DFT results

We ran HISS on C on O's site with added F near the interface of amorphous SiO2 on amorphous InGaZnO4 (1.7 Å into the amorphous InGaZnO4 from interface 1) (remark: one site in one model; the passivant doesn't stay bonded at the defect; includes a wider rearrangement of the stack; not checked against measurements) and found that its binding energy (positive if bound) relative to a free F atom (charge 0 before and after) is 4.09 eV, its binding energy (positive if bound) relative to a free F atom (charge -1 before and after) is 4.01 eV and its binding energy (positive if bound) relative to a free F atom (Fermi level at the CBM of amorphous InGaZnO4) is 4.01 eV.